Simulation summary

Formula & Symmetry & System & Functional & Remark & Result \\
\hline
CaSc$_2$Cu$_3$ & P4/mmm & - & DFT-HSE06 & - & D(E) averaged from about 0.2 eV below to about 0.2 eV above E$_F$ 0.649 states/eV per atom \\
Al$_3$Au$_4$Zn & P4/mmm & - & GAM & - & D(E) averaged from about 0.2 eV below to about 0.2 eV above E$_F$ 0.302 states/eV per atom \\
Gd$_3$ScO & Pm$\bar{3}$m & (001) biaxial strain, ε = +2.4% & HISS & not the ground state & D(E) averaged from about 0.2 eV below to about 0.2 eV above E$_F$ 0.402 states/eV per atom; spin polarisation near the Fermi level 37.26 %; highest spin moment of any atom 7.292 Bohr magnetons; strain energy E$_s$ 8.541 meV per atom; mean in-plane stress (negative in compression) 2.241 GPa \\
HfTi$_2$AlB & P4/mmm & - & BEEF-vdW & - & D(E) averaged from about 0.2 eV below to about 0.2 eV above E$_F$ 0.602 states/eV per atom; VRH shear modulus G 96.63 GPa; polycrystalline Young's modulus (Hill) 232.3 GPa; elastic stiffness constant C$_{11}$ 297.8 GPa; elastic stiffness constant C$_{12}$ 48.91 GPa; elastic stiffness constant C$_{13}$ 37.14 GPa \\
Al$_4$Sb$_3$As & R$\bar{3}$m & at p = 3 GPa & r²SCAN+SOC & - & D(E) averaged from about 0.2 eV below to about 0.2 eV above E$_F$ 0.384 states/eV per atom \\
Ir$_4$In$_4$AlB & C2/m & - & vdW-DF-cx & - & D(E) averaged from about 0.2 eV below to about 0.2 eV above E$_F$ 0.337 states/eV per atom \\
LiCo$_2$Si & Fm$\bar{3}$m & - & DFT-PBEsol & - & D(E) averaged from about 0.2 eV below to about 0.2 eV above E$_F$ 0.599 states/eV per atom; ⟨v$_F$⟩ 3.750 10⁵ m/s \\
Hf$_2$S$_2$SeTe & P3m1 & - & r²SCAN+rVV10+SOC & - & D(E) averaged from about 0.2 eV below to about 0.2 eV above E$_F$ 0.204 states/eV per atom \\